quartz (silicon dioxide) in P3221, Ga-Zr pair (Ga_Si–Zr_Si), net magnetization 1 μB (q = 0), 0 μB (q = -1) by HSE06 (remark: the pair isn't bound at some charges; the carrier changes its orbital on the way; from an extrapolated curve; such barriers missed their lab check, and real ones can be far lower) => hole capture barrier E_b (classical, CCD, initial charge state q = -1) 0.04 eV
amorphous InGaZnO4 surface at a coverage of 6.9 OH per nm², C atom (in C2H5Al; bonded to 3 H and C) of the adsorbed product of the step O-H* + O-AlEt2* → (O)2AlEt* + C2H6 (earlier: AlEt3 monomer binds at O-H and loses Et as C2H6), at a coverage of 0.86/nm² by PBEsol ΔSCF on r2SCAN+rVV10 geometries (remark: not checked against measurements; one small patch, and a learned potential made the glass; the surface is metastable, as it has a lower form; the product may have lower forms) => C 1s BE shift from gas-phase Et3Al (reference atom: C bonded to 3 H and C) -1.42 eV